According to PBEsol, TiW2Ta3 (P3m1) has a wavenumber of the lowest-lying optical phonon at the Brillouin zone centre (negative if imaginary) of 113.8 cm^-1, a basal-plane resistivity due to electron-phonon scattering at room temperature of 21.40 uOhm cm, a phonon-limited resistivity along the c axis at room temperature of 21.34 uOhm cm, an electron-phonon coupling constant λ of 0.585 and an average distance an electron travels between collisions at room temperature of 4.000 nm.

At the HSE06 level, LaScPt2Zn (I-4m2) shows a wavenumber of the lowest-lying optical phonon at the Brillouin zone centre (negative if imaginary) of 72.29 cm^-1.

According to PET-OMAD-S (machine-learned potential), AlCd2AgTe4 (I-42m) ((001) biaxial strain, ε_∥ = +3%, ε_⊥ = 0) has a wavenumber of the lowest-lying optical phonon at the Brillouin zone centre (negative if imaginary) of 40.33 cm^-1.

According to PBEsol, NaMoTl2F6 (Fm-3m) (+2% biaxial strain in the (111) plane) has a wavenumber of the lowest-lying optical phonon at the Brillouin zone centre (negative if imaginary) of -46.99 cm^-1.

At the r2SCAN level, Sn4SSe2Te (Cmmm) shows a wavenumber of the lowest-lying optical phonon at the Brillouin zone centre (negative if imaginary) of -61.66 cm^-1.

At the r2SCAN level, Ga3Cu2 (P-3m1) (+0.75% [0001] uniaxial strain) shows a wavenumber of the lowest-lying optical phonon at the Brillouin zone centre (negative if imaginary) of 86.21 cm^-1.

According to r2SCAN, Mo2ScInO8 (P-3m1) (lattice fixed to that of InAlMo2O8) has a wavenumber of the lowest-lying optical phonon at the Brillouin zone centre (negative if imaginary) of -108.0 cm^-1, an orientationally averaged electronic relative permittivity ε_r,∞ of 3.971, a n_∞ (orientational average) of 1.993 and a n_e − n_o of -0.101.

At the r2SCAN+D3(BJ)-ATM level, CdSrOTe (P63mc) shows a wavenumber of the lowest-lying optical phonon at the Brillouin zone centre (negative if imaginary) of 40.11 cm^-1, an orientationally averaged electronic relative permittivity ε_r,∞ of 5.501 and a n_∞ (orientational average) of 2.345.

At the MACE-MPA-0 (machine-learned potential) level, Al5In2Sb4As3 (R3m) shows a wavenumber of the lowest-lying optical phonon at the Brillouin zone centre (negative if imaginary) of 25.75 cm^-1.

At the HSE06 level, ZnK4Sb2 (R-3m) (biaxially strained by +2% in the (10-10) plane) shows a wavenumber of the lowest-lying optical phonon at the Brillouin zone centre (negative if imaginary) of 27.00 cm^-1.

According to LDA, MgScPtRh (F-43m) has a wavenumber of the lowest-lying optical phonon at the Brillouin zone centre (negative if imaginary) of 139.9 cm^-1.

According to PET-OMat-S+D3(BJ) (machine-learned potential), Al2CS (I-42d) has a wavenumber of the lowest-lying optical phonon at the Brillouin zone centre (negative if imaginary) of 183.7 cm^-1.

According to PET-OMAD-S (machine-learned potential), Sn5Si7 (P3m1) has a wavenumber of the lowest-lying optical phonon at the Brillouin zone centre (negative if imaginary) of 19.58 cm^-1.

At the r2SCAN level, YKS2 (P-3m1) (lattice fixed to that of KBiS2) shows a wavenumber of the lowest-lying optical phonon at the Brillouin zone centre (negative if imaginary) of 72.31 cm^-1, an orientationally averaged electronic relative permittivity ε_r,∞ of 4.272, a n_∞ (orientational average) of 2.067 and a n_e − n_o of -0.238.

According to PBEsol, ordered Sc0.5In0.5N (R3m) (-0.75% [0001] uniaxial strain) has a wavenumber of the lowest-lying optical phonon at the Brillouin zone centre (negative if imaginary) of 107.1 cm^-1.

According to PBEsol, CuScOSe (P4/nmm) has a wavenumber of the lowest-lying optical phonon at the Brillouin zone centre (negative if imaginary) of 59.36 cm^-1, an orientationally averaged electronic relative permittivity ε_r,∞ of 10.15, a direction-averaged lattice contribution to the thermal conductivity at room temperature of 2.818 W/(m K), a κ_lat ⊥ c at room temperature of 3.711 W/(m K), a lattice thermal conductivity in the c direction at room temperature of 1.032 W/(m K) and an average lattice thermal conductivity of the isotopically pure crystal at room temperature of 2.826 W/(m K).

According to PBEsol+D3(BJ), F (I4/m) (at 0.5 GPa) has a wavenumber of the lowest-lying optical phonon at the Brillouin zone centre (negative if imaginary) of 19.20 cm^-1.

According to r2SCAN+D3(BJ), TaHf2Se4Te2 (P3m1) (+0.5% [1-100] uniaxial strain) has a wavenumber of the lowest-lying optical phonon at the Brillouin zone centre (negative if imaginary) of 17.66 cm^-1.

At the PET-OMat-S (machine-learned potential) level, NbK3Se4 (I-43m) shows a wavenumber of the lowest-lying optical phonon at the Brillouin zone centre (negative if imaginary) of 51.01 cm^-1.

According to GFN1-xTB (tight binding), PbGe9 (I-4m2) has a wavenumber of the lowest-lying optical phonon at the Brillouin zone centre (negative if imaginary) of 26.81 cm^-1.

At the r2SCAN level, hexagonal CdSe (biaxially strained by +0.8% in the (11-20) plane) shows a wavenumber of the lowest-lying optical phonon at the Brillouin zone centre (negative if imaginary) of 34.58 cm^-1, a direction-averaged lattice contribution to the thermal conductivity at room temperature of 8.455 W/(m K), a κ_lat ⊥ c at room temperature of 8.253 W/(m K), a lattice thermal conductivity in the c direction at room temperature of 8.859 W/(m K) and an average lattice thermal conductivity of the isotopically pure crystal at room temperature of 8.680 W/(m K). Experimentally, unstrained CdSe (P63mc) has a thermal conductivity of 0.063 W/(cm K) (300 K). Experimentally, unstrained CdSe (hexagonal, P63mc) has a thermal conductivity of 6.9 W/(m K) (single crystal, along c). Experimentally, unstrained CdSe (hexagonal, point group 6mm, P63mc) has a thermal conductivity of 6.2 W/(m K) (single crystal, in the basal plane, 293 K).

According to PET-OMAD-S (machine-learned potential), ordered Hf0.5Ti0.5Zn (Fm-3m) has a wavenumber of the lowest-lying optical phonon at the Brillouin zone centre (negative if imaginary) of 172.5 cm^-1.

At the PET-OMat-S+D3(BJ) (machine-learned potential) level, SnLiRbCl6 (P312) shows a wavenumber of the lowest-lying optical phonon at the Brillouin zone centre (negative if imaginary) of 47.79 cm^-1.

At the HSE06 level, Si5C (P3m1) shows a wavenumber of the lowest-lying optical phonon at the Brillouin zone centre (negative if imaginary) of 108.2 cm^-1.